## CrMnAlSb (P21), (0 0 1)-oriented surface, slab thickness = 5.0 Å
PBE results
surface energy γ: 0.90 J m-2